First-principles data

Within PBEsol, V-doped anatase TiO2 (4 V on Ti sites and 1 Ti vacancy per 12 formula units) (lowest-energy configuration found, zero stress, space group P1, axes of the ideal anatase cell with a ≤ b) (remark: the same calculation in PBEsol on the r2SCAN+rVV10 structure missed its lab check) is found to have an electronic contribution to the permittivity along a of 6.92, a clamped-ion permittivity along the b axis of 6.75 and an ε^∞_cc of 6.30. Within PBEsol on r²SCAN+rVV10 geometries, perovskite BaTiO3 with 1 Bi and 1 Li both substituting for Ba per 8 formula units (stress-free P4mm structure, most stable ordering found, pseudocubic frame with a ≤ b ≤ c) (remark: this method missed its lab check) is found to have an electronic contribution to the permittivity along a of 6.11, a clamped-ion permittivity along the b axis of 6.11 and an ε^∞_cc of 5.34. Within PBEsol, a (001)-stacked superlattice of perovskite-structured CaTiO3 and CaZrO3 (layer thicknesses of 1 and 1 cation planes, no external stress, P21 phase, pseudocubic a ≤ b) (remark: the same calculation in PBEsol on the r2SCAN+rVV10 structure missed its lab check) is found to have an electronic contribution to the permittivity along a of 5.13, a clamped-ion permittivity along the b axis of 5.19 and an ε^∞_cc of 5.28. Within LDA, perovskite SrTiO3 with 1 In and 1 Nb both substituting for Ti per 8 formula units (most favorable arrangement found, cell and ions relaxed, space group P1, referred to pseudo-cubic axes a ≤ b ≤ c) (remark: the same calculation in PBEsol on the r2SCAN+rVV10 structure missed its lab check) is found to have an electronic contribution to the permittivity along a of 5.66, a clamped-ion permittivity along the b axis of 5.83 and an ε^∞_cc of 5.83. SrZrO3 perovskite (2 Nd_Sr + 1 Sr vacancy per 8 f.u.) (lowest in energy of the configurations tested, no applied stress, space group Pm, referred to pseudocubic axes a ≤ b ≤ c) was studied in PBEsol (remark: the same calculation in PBEsol on the r2SCAN+rVV10 structure missed its lab check), where its electronic contribution to the permittivity along a equals 4.65, its clamped-ion permittivity along the b axis equals 4.68 and its ε^∞_cc equals 4.76. Within LDA, SrZrO3 perovskite (2 Y_Sr + 1 Sr vacancy per 8 f.u.) (lowest in energy of the configurations tested, no applied stress, space group Pm, referred to pseudocubic axes a ≤ b ≤ c) (remark: the same calculation in PBEsol on the r2SCAN+rVV10 structure missed its lab check) is found to have an electronic contribution to the permittivity along a of 4.61, a clamped-ion permittivity along the b axis of 4.65 and an ε^∞_cc of 4.75. anatase TiO2 with 1 Lu for Ti and 1 F for O in 16 formula units (lowest arrangement found, stress-free, space group Pmm2, the ideal anatase cell's axes a ≤ b) was studied in LDA (remark: the same calculation in PBEsol on the r2SCAN+rVV10 structure missed its lab check), where its electronic contribution to the permittivity along a equals 6.35, its clamped-ion permittivity along the b axis equals 6.58 and its ε^∞_cc equals 5.96. a perovskite (BaZrO3)_8 cell with 1 H inserted interstitially and Sc occupying 1 of the Zr positions (lowest in energy of the configurations tested, no applied stress, space group Pm, referred to pseudocubic axes a ≤ b ≤ c) was studied in LDA (remark: the same calculation in PBEsol on the r2SCAN+rVV10 structure missed its lab check), where its electronic contribution to the permittivity along a equals 4.87, its clamped-ion permittivity along the b axis equals 4.81 and its ε^∞_cc equals 4.93. defective rutile TiO2 with 4 Ti substituted by V and 1 additional Ti atom removed in a cell of 16 formula units (most stable of the configurations tested, unstressed C2 structure, axes as in ideal rutile with a ≤ b) was studied in LDA (remark: the same calculation in PBEsol on the r2SCAN+rVV10 structure missed its lab check), where its electronic contribution to the permittivity along a equals 7.76, its clamped-ion permittivity along the b axis equals 7.76 and its ε^∞_cc equals 8.44. Within PBEsol on r²SCAN+rVV10 geometries, perovskite BaTiO3 with 1 Sr for Ba and 1 Zr for Ti in 8 formula units (one quasi-random cell, stress-free, space group R3m, pseudocubic axes a ≤ b ≤ c) (remark: this method missed its lab check) is found to have an electronic contribution to the permittivity along a of 5.71, a clamped-ion permittivity along the b axis of 5.71 and an ε^∞_cc of 5.71. a rutile TiO2 supercell (16 formula units) with 1 Dy substituting for Ti and 1 F for O (most stable configuration found, cell and ions fully relaxed, Cm symmetry, ideal rutile axes (a ≤ b)) was studied in LDA (remark: the same calculation in PBEsol on the r2SCAN+rVV10 structure missed its lab check; the rutile cell can't hold a distortion that may lower it), where its electronic contribution to the permittivity along a equals 6.87, its clamped-ion permittivity along the b axis equals 6.83 and its ε^∞_cc equals 8.03. Within PBEsol on r²SCAN+rVV10 geometries, a (001) superlattice of perovskite SrTiO3 and SrZrO3 (1 and 3 cation planes in turn, stress-free, space group Pc, pseudocubic axes a ≤ b) (remark: this method missed its lab check) is found to have an electronic contribution to the permittivity along a of 4.80, a clamped-ion permittivity along the b axis of 4.80 and an ε^∞_cc of 4.89. the perovskite polymorph of KTaO3 ((111) film at 0% biaxial strain, space group Pm-3m, pseudocubic axes a ≤ b ≤ c) was studied in PBEsol (remark: the same calculation in PBEsol on the r2SCAN+rVV10 structure missed its lab check), where its electronic contribution to the permittivity along a equals 5.47, its clamped-ion permittivity along the b axis equals 5.47 and its ε^∞_cc equals 5.47. Within LDA, rutile-type TiO2 with 1 Ga and 1 P substituted on the Ti sublattice per 16-formula-unit cell (most stable of the configurations tested, unstressed P1 structure, axes as in ideal rutile with a ≤ b) (remark: the same calculation in PBEsol on the r2SCAN+rVV10 structure missed its lab check; the rutile cell can't hold a distortion that may lower it) is found to have an electronic contribution to the permittivity along a of 6.49, a clamped-ion permittivity along the b axis of 6.54 and an ε^∞_cc of 7.80. a rutile TiO2 supercell (16 formula units) with 1 La substituting for Ti and 1 Cl for O (most stable of the configurations tested, unstressed P1 structure, axes as in ideal rutile with a ≤ b) was studied in LDA (remark: the same calculation in PBEsol on the r2SCAN+rVV10 structure missed its lab check; the rutile cell can't hold a distortion that may lower it), where its electronic contribution to the permittivity along a equals 6.49, its clamped-ion permittivity along the b axis equals 6.54 and its ε^∞_cc equals 7.80. anatase TiO2 co-doped with 1 Zn on Ti and 2 F on O sites per 16 formula units (stress-free P-4m2 cell, most stable atomic arrangement found, axes from the ideal anatase unit cell (a ≤ b)) was studied in PBEsol on r²SCAN+rVV10 geometries (remark: this method missed its lab check), where its electronic contribution to the permittivity along a equals 6.35, its clamped-ion permittivity along the b axis equals 6.35 and its ε^∞_cc equals 6.03. Within PBEsol, 16-formula-unit rock-salt MgO supercell with 2 Y_Mg and 1 V_Mg (most favorable arrangement found, cell and ions relaxed, space group C2, referred to pseudo-cubic axes a ≤ b ≤ c) (remark: the same calculation in PBEsol on the r2SCAN+rVV10 structure missed its lab check) is found to have an electronic contribution to the permittivity along a of 3.43, a clamped-ion permittivity along the b axis of 3.43 and an ε^∞_cc of 3.43. perovskite BaZrO3 with 1 N for O and 1 F for O in 8 formula units (lowest arrangement found, stress-free, space group Pmm2, pseudocubic axes a ≤ b ≤ c) was studied in PBEsol (remark: the same calculation in PBEsol on the r2SCAN+rVV10 structure missed its lab check; its symmetry isn't settled), where its electronic contribution to the permittivity along a equals 4.94, its clamped-ion permittivity along the b axis equals 4.99 and its ε^∞_cc equals 4.96. rutile TiO2 with 1 Er for Ti and 1 Ta for Ti in 16 formula units (lowest arrangement found, stress-free, space group Cm, the ideal rutile cell's axes a ≤ b) was studied in PBEsol on r²SCAN+rVV10 geometries (remark: this method missed its lab check; the rutile cell can't hold a distortion that may lower it), where its electronic contribution to the permittivity along a equals 6.98, its clamped-ion permittivity along the b axis equals 6.98 and its ε^∞_cc equals 8.17. Within PBEsol, anatase-phase TiO2 with 1 Er substituted for Ti and 1 H inserted interstitially in a cell of 16 formula units (stress-free Pm cell, most stable ordering found, in the frame of the ideal anatase cell with a ≤ b) (remark: the same calculation in PBEsol on the r2SCAN+rVV10 structure missed its lab check) is found to have an electronic contribution to the permittivity along a of 6.38, a clamped-ion permittivity along the b axis of 6.51 and an ε^∞_cc of 5.95. Nd-doped rutile TiO2 with 1 Nd replacing Ti and 1 interstitial H per 16 formula units (most stable of the configurations tested, unstressed P1 structure, axes as in ideal rutile with a ≤ b) was studied in LDA (remark: the same calculation in PBEsol on the r2SCAN+rVV10 structure missed its lab check; the rutile cell is partly reconstructed; the rutile cell can't hold a distortion that may lower it), where its electronic contribution to the permittivity along a equals 6.96, its clamped-ion permittivity along the b axis equals 6.95 and its ε^∞_cc equals 8.07.